H loss from adsorbed CH3CH2I to give CH3CHI* and H* on Ir(111) after preadsorption of 1.9 C5H5 per nm², 1.61 nm² cell by RPBE//rev-vdW-DF2 (remark: the layer has a lower arrangement that the search missed; any barrier to entering the layer is left out; further bonds break past the saddle) => transition-state energy referenced to the vapour-phase reactant 1.51 eV
conversion of Ru(acac)2(CO)2* to co-adsorbed Ru(acac)(CO)2* and acac* on Ru(0001) covered beforehand with 5.0 CH3 per nm², 1.59 nm² cell, acac: acetylacetonate by optB88-vdW//rev-vdW-DF2 (remark: the same calculation in rev-vdW-DF2 missed its lab check on clean surfaces' barriers; any barrier to entering the layer is left out) => transition-state energy referenced to the vapour-phase reactant -0.46 eV
Mo(acac)3* → Mo(CH3C(O)CC(CH3)O)(acac)2* + H* step on molybdenum (110) bearing 4.6 adsorbed CH3 per nm², 1.75 nm² cell, acac: acetylacetonate by optB88-vdW//rev-vdW-DF2 (remark: the same calculation in rev-vdW-DF2 missed its lab check on clean surfaces' barriers; any barrier to entering the layer is left out) => transition-state energy referenced to the vapour-phase reactant -2.84 eV
HCOOH* → CHOH* + O* on Rh(111) precovered with 1.3 hfac nm⁻², 1.57 nm² cell, hfac: hexafluoroacetylacetonate by optB88-vdW//rev-vdW-DF2 (remark: the same calculation in rev-vdW-DF2 missed its lab check on clean surfaces' barriers; the barrier may be too high, as the path starts above the reactants' lowest state; any barrier to entering the layer is left out) => transition-state energy referenced to the vapour-phase reactant 0.10 eV